## rhodium (space group Fm-3m), under uniaxial tension along [221], all other stress components relaxed
DFT-PBEsol results
remark: the same calculation in r2SCAN missed its lab check; in r2SCAN an instability sets in before the peak
ideal tensile strength (ITS, first local maximum in true stress): 26.4 GPa

## (CH2)_N in free-standing monolayer h-BN
r²SCAN+rVV10 + spin-orbit coupling results
remark: the same atoms are lower as another defect; such values missed their lab check
(1+/0) donor level above the valence band: 1.82 eV
(+1/0) charge transition level relative to the vacuum level: -4.22 eV
(0/1−) acceptor level above the valence band: 2.28 eV
(0/-1) charge transition level relative to the vacuum level: -3.77 eV

## Ti2AlN (space group P63/mmc), V_N–F complex, F at a site neighboring 6 Ti
DFT-r2SCAN results
q_Bader(F): -0.89 e
fluorine atomic volume V from Bader partitioning: 9.2 Å^3

## free-standing (010) slab of nonpolar orthorhombic (Pbcn) HfO2 with 6 cation layers, planes indexed using lattice constants 4.9, 5.7, 5.2 Å, after adsorption of 2 H2O on each face of the 25 Å² cell
LDA on r²SCAN+rVV10 geometries results
remark: the same calculation in r2SCAN+rVV10 missed its lab check; it may have no barrier to the lower form; only metastable
surface energy γ (mean of both faces, relative to the crystal and free H2O at 0 K): -0.5 J/m^2
reaction energy per H2O taken up by the bare film (negative if exothermic): -1.695 eV